Simulation summary

When AlBN2 in P-4m2, #115 (under biaxial strain of +2% in the (001) plane) is calculated with PET-OMAD-S (machine-learned potential), the mean lattice thermal conductivity at 300 K is 89.05 W/(m K), the lattice thermal conductivity across the c axis at 300 K is 103.5 W/(m K), the lattice thermal conductivity along the c axis at 300 K is 60.15 W/(m K) and the mean lattice thermal conductivity at 300 K with a single isotope of each element is 91.31 W/(m K). When Li5CuO4 in C2/m, #12 (-1.5% biaxial strain parallel to (100), zero out-of-plane strain) is calculated with MACE-MPA-0 (machine-learned potential), the energy relative to the unstrained cell is 2.775 meV/atom and the mean in-plane stress, positive in tension is -3.027 GPa. When LiCu3 in Pm-3m, #221 (+2.4% shear, axes [110] and [001]) is calculated with LAK, the density of states within about 0.2 eV of the Fermi level is 0.347 states/eV per atom, the energy relative to the unstrained cell is 1.036 meV/atom and the shear stress is 1.227 GPa. When Sc3CuAl3Ge2 in P-62m, #189 is calculated with r2SCAN, the volume is 17.2 Å³/atom. Measurements on unstrained In2O3 (Ia-3) find a density of 7.2 g/cm³. When In2O3 in C2/m (-1.5% uniaxial strain along [100]) is calculated with HSE06, the lattice constant a is 13.48 Å, the lattice constant b is 3.312 Å, the lattice constant c is 8.326 Å, the density is 7.595 g/cm³, the mean distance to the nearest neighbour is 2.125 Å and the shortest distance from In to its first shell of neighbours is 2.065 Å. We ran mBEEF on Sn4Te5 in I4/m and found that its energy of formation is -0.18 eV/atom. We ran r2SCAN+D3(BJ) on NaBeAs in P63/mmc, #194 and found that its static permittivity is 10.6. When Ga6AlP3As4 in R3m, #160 is calculated with r2SCAN (remark: without LO-TO splitting), the top optical phonon is 391 cm-1. When Rb3OI in Pm-3m, #221 is calculated with N12, the elastic constant C44 is 9.93 GPa, the Poisson's ratio (Hill average) is 0.226, the longitudinal speed of sound in a polycrystal is 2.856 km/s, the transverse speed of sound in a polycrystal is 1.699 km/s and the elastic Debye temperature is 171.2 K. When Mg3NSb in Pm-3m, #221 (at 2 GPa) is calculated with PBEsol, the volume is 16.0 Å³/atom. We ran MACE-MPA-0 (machine-learned potential) on PdAgO2 in Pmmm, #47 and found that its volume is 14.0 Å³/atom. In experiments on Sc2Se3 (Fddd), the band gap is 2.13 eV. When Sc2Se3 in C2/m, #12 is calculated with r2SCANh, the calculated smallest direct gap is 1.825 eV. We ran r2SCAN+rVV10 on MgFeO2 in P4/mmm, #123 (remark: doubtful: the run may have ended in a false, metastable or unconverged electronic or spin state) and found that its density of states within about 0.2 eV of the Fermi level is 0.538 states/eV per atom, its mean Fermi velocity is 2.277 10⁵ m/s, its spin polarisation near the Fermi level is -100 % and its largest spin moment on one atom is 3.661 μB. When NbZr3Ga2 in Fmm2, #42 is calculated with PBEsol, the shear modulus (Hill average) is 73.88 GPa, the Young's modulus (Hill average) is 186.3 GPa, the Drude plasma energy (mean over directions) is 3.718 eV, the resistivity times mean free path, ρλ (mean over directions) is 12.79 10⁻¹⁶ Ω m², the Poisson's ratio (Hill average) is 0.261 and the longitudinal speed of sound in a polycrystal is 5.539 km/s. We ran HSE06 on ZnIn2TiO6 in R3, #146 (uniaxial [0001] strain of -4.5%, laterally clamped) and found that its calculated band gap is 4.03 eV. We ran r2SCAN-L on CaZr2Co2 in I4/mmm, #139 and found that its volume is 19.9 Å³/atom.